| formula | symmetry | case | functional | remark | result |
|---|---|---|---|---|---|
| monoclinic AlGa$_5$N$_5$P | Cm | point defect C$_\text{N}$ (site 4 of 5), 6.67% C | PBEsol | - | mean density of states in a window of roughly ±0.4 eV centred on E$_F$ 0.027 states/eV per atom |
| cubic CuRa$_2$PoO$_6$ | Fm-3m | point defect Sb$_\text{Po}$, 1 in 4 | HSE06 | doubtful: it includes the strain energy of another functional's geometry | substitution energy E$_{sub}$ -1.73 eV |